Task: estimate the transition-state theory on optB88-vdW//r2SCAN+rVV10 result for HfCl4 adsorbed on a full inhibitor layer of pentanenitrile (bound by BuCN → C5H8N* + ½ H2; 2.5 per nm²) on bare Ru(0001) surface (A = 1.57 nm² per cell) (remark: not checked against measurements; the inhibitors move aside, over an unknown barrier; with estimated vibrations).
Answer: Arrhenius activation energy of molecular desorption (250 °C) 2.10 eV, log10 of the rate constant of molecular desorption in s⁻¹ (150 °C) -7.4, log10 of the rate constant of molecular desorption in s⁻¹ (250 °C) -2.6 and log10 of the rate constant of molecular desorption in s⁻¹ (350 °C) 0.6

Task: estimate the vdW-DF2 result for MoCl5 on the bare (010) surface of orthorhombic NiSi (Pnma, b the shortest lattice parameter) (coverage 0.89 per nm², reacted: split into MoCl4 (on Ni and Si) and Cl (on Si), 1 Mo-Cl bond opened) (remark: not checked against measurements; the thin slab distorts; the surface is metastable, as it has a lower form; other products may be lower).
Answer: reactive adsorption energy from the gas (negative if exothermic) -2.96 eV

Q: What does DD-PBE0 give for one added water molecule (whole or as two hydroxyls) in amorphous In-Zn oxide (In:Zn = 1:5) (at a site beside a void where it rests at charge 0 as two hydroxyls, with O bonded to Zn at 1.94 Å, Zn at 1.98 Å, Zn at 2.30 Å, and O bonded to Zn at 1.97 Å, Zn at 2.16 Å, Zn at 2.22 Å) (remark: a learned potential made the glass; not checked against measurements, and a related check on crystals missed; one site in one model)?
A: The energy as two hydroxyls less that as the whole molecule is -1.09 eV.

Q: What does PBEsol (partly with r2SCAN force constants) + T-matrix and Boltzmann transport give for phosphorus replacing aluminum (P_{Al}) in alpha-Al2O3 (neutral charge state, defect density 1×10²⁰ cm⁻³) (remark: the same calculation in r2SCAN missed its lab check)?
A: The mean phonon-defect scattering rate from the force-constant change alone (2 THz) is 0.78 ns⁻¹, the mean phonon-defect scattering rate from the force-constant change alone (3 THz) is 5.1 ns⁻¹, the mean phonon-defect scattering rate from the force-constant change alone (4 THz) is 27 ns⁻¹, the mean phonon-defect scattering rate from the force-constant change alone (6 THz) is 180 ns⁻¹, the mean phonon-defect scattering rate from the force-constant change alone (8 THz) is 140 ns⁻¹ and the mean phonon-defect scattering rate from the force-constant change alone (12 THz) is 130 ns⁻¹.

Task: estimate the harmonic transition-state theory on RPBE//rev-vdW-DF2 result for the reaction MoCp(CO)2(NO)* → Mo(CO)2(NO)* + (Cp)* on Mo(110) precovered with 1.7 (Cp) per nm² (in-plane cell area 1.75 nm²) (remark: an adsorbed state may be short-lived; it may split as it lands; the barrier may be too high, as the path starts above the reactants' lowest state; may be too fast, as any rise to the separated fragments isn't counted).
Answer: log10 of the forward rate constant in s⁻¹ (200 °C) -20.2, log10 of the forward rate constant in s⁻¹ (300 °C) -14.4 and log10 of the forward rate constant in s⁻¹ (400 °C) -10.2

Task: estimate the PBEsol result for a periodic anatase TiO2/SnO2 (001) heterostructure (2 and 2 cation planes in turn, stress-free, space group Pmma, the ideal anatase cell's axes a ≤ b, single domain at 0 K and fixed strain) (remark: the same calculation in r2SCAN+rVV10 missed its lab check).
Answer: permittivity between fields of ±1 MV/cm (normal to the layers) 13.9, polarization induced by 1 MV/cm (normal to the layers) 1.15 μC/cm² and energy density stored at 1 MV/cm (normal to the layers) 0.57 J/cm³

Task: estimate the DD-RSH-CAM result for chlorine at an interstitial site (Cl_{i}) in cubic BAs (remark: a lower state may be missing; not converged with the cell's size; this method missed its lab check).
Answer: transition level above valence band (0/-1) 1.28 eV and transition level below conduction band (0/-1) 0.51 eV

Task: estimate the PBE0-D3(BJ) result for the gas-phase reaction In(OiPr)3 + H2S → In(OiPr)2(SH) + iPrOH (remark: not checked against measurements).
Answer: reaction enthalpy at 298 K -61.2 kJ/mol and reaction entropy at 298 K and 1 bar 43 J/(mol K)